Calculated properties

* Li$_5$InO$_4$ (#10): r²SCAN shifted to the HSE06 gap n (λ = 589 nm, E at 18° to c) 1.77, n$_b$(589 nm) 1.78, principal refractive index at 589 nm (21° from a) 1.80
* Sc$_3$RhIn$_2$AlGe$_2$ (#38): DFT (r2SCAN) computed band-gap energy 0.00 eV
* SrCa2IrO6 (P21/c): DFT (r2SCAN) size of the Ca NMR quadrupolar coupling C$_Q$ 3.12 MHz, highest pure quadrupole resonance frequency of calcium 0.603 MHz
* PaBr$_4$F (#87): r²SCAN+rVV10 Pa–F nearest-neighbor distance 2.25 Å, Pa–Br nearest-neighbor distance 2.66 Å
* Ba6GaSb2 (P-62m): r²SCAN+rVV10 computed band-gap energy 0.00 eV
* Sr$_2$YCu$_2$MnO$_7$ (#46): r²SCAN+U m$_h$* (∥ b) 0.43 m₀, effective mass of holes in the c direction 0.44 m₀, hole effective mass along the a axis 47 m₀
* Ni$_4$Pt$_7$ (#2): DFT (r2SCAN) average Bader volume of Ni 10.3 Å^3, average Bader volume of Pt 16.0 Å^3
* LaMgPt$_4$ (#216): DFT (r2SCAN) D(E$_F$) with spin-orbit interaction 0.56 per eV per atom, cohesive energy including spin-orbit coupling 5.30 eV/atom
* ordered Y$_3$SiSe$_{1.5}$S$_{0.5}$ (#12): DFT (r2SCAN) real relative permittivity (n² − k²) at 633 nm 4.1, imaginary part of the dielectric function at 633 nm 8.5
* Sr2Ir3PtAs4 (P-4m2): DFT (r2SCAN) mean Bader charge on strontium atoms 1.41 e, mean Bader charge on iridium atoms -0.67 e, mean Bader charge on platinum atoms -0.56 e, mean Bader charge on arsenic atoms -0.06 e
* Ac6SbO12 (R-3): DFT (r2SCAN) net magnetic moment μ 0.05 μB per atom
* Pb$_3$Pa$_2$Se$_8$ (#12): r²SCAN+rVV10 6s orbital population per Pb atom (occupied states) 1.9, normalized first moment of the occupied Pb 6s projected density of states about the VBM -7.00 eV, 6p orbital population per Pb atom (occupied states) 1.6, 6d orbital population per Pa atom (occupied states) 2.7, 5f orbital population per Pa atom (occupied states) 1.7, normalized first moment of the occupied Pa 5f projected density of states about the VBM -1.31 eV
* Ba$_6$Nb$_5$S$_{17}$ (#1): r²SCAN+rVV10 B/G ratio 2.99, longitudinal wave velocity 3.84 km s⁻¹, shear sound velocity 1.85 km s⁻¹, average sound velocity 2.08 km s⁻¹, Debye temp. 213 K, minimum lattice thermal conductivity 0.50 W/m-K
* ScGe$_2$ (#63): DFT (r2SCAN) G 60.0 GPa, Young's modulus E 146 GPa, Poisson coefficient 0.22, mass density 5.72 g/cm^3, B 83.2 GPa, Ranganathan–Ostoja-Starzewski anisotropy index 0.52
* MgPdIn$_4$ (#140): DFT (r2SCAN) size of the Pd NMR quadrupolar coupling C$_Q$ 20.7 MHz, highest pure quadrupole resonance frequency of palladium 6.21 MHz, principal component of the electric field gradient at the indium site -5.09 ×10²¹ V/m², asymmetry parameter η of the In EFG tensor 0.64, size of the In NMR quadrupolar coupling C$_Q$ 95.1 MHz, highest pure quadrupole resonance frequency of indium 15.3 MHz
* ordered MnHf$_{0.5}$Ti$_{0.5}$O$_3$ (#146): r²SCAN+U 3d orbital population per Mn atom (occupied states) 5.2, normalized first moment of the occupied Mn 3d projected density of states about the VBM -2.28 eV, 5d orbital population per Hf atom (occupied states) 1.8, normalized first moment of the occupied Hf 5d projected density of states about the VBM -4.49 eV, 3d orbital population per Ti atom (occupied states) 1.9, normalized first moment of the occupied Ti 3d projected density of states about the VBM -4.28 eV